Computed values

Pb2NbRuO6 (#123) | r²SCAN | net magnetic moment 0.1 μB per atom